compound, symmetry, method, result
LiSrBeO₄B, P31c, r2SCAN, density 3.42 g/cm³; energy above competing phases 74 meV/atom; cohesive energy 5.88 eV/atom
RuInNi₂O₆, R3, r2SCAN, density 6.74 g/cm³; cohesive energy 4.80 eV/atom